Simulation summary

Pd8Ga2P (space group C2/m) by r2SCAN -> Vzz at the Ga nucleus 4.38 ×10²¹ V/m², Ga quadrupolar asymmetry parameter ηQ 0.13, absolute value of the nuclear quadrupole coupling constant of gallium 18.1 MHz, highest Ga NQR frequency 9.09 MHz, Vzz at the P nucleus -2.30 ×10²¹ V/m², P quadrupolar asymmetry parameter ηQ 0.90
FeVTi4 (space group C2/m) by r2SCAN -> Vzz at the V nucleus -1.39 ×10²¹ V/m², V quadrupolar asymmetry parameter ηQ 0.79, absolute value of the nuclear quadrupole coupling constant of vanadium 1.75 MHz, highest V NQR frequency 0.350 MHz, Vzz at the Fe nucleus 1.62 ×10²¹ V/m², Fe quadrupolar asymmetry parameter ηQ 0.15